DFT results

At the DFT-HSE06 level, the (001) surface of CaSn2Bi2 [Cmcm] (6.9 Å film) shows a computed energy gap of 0.00 eV.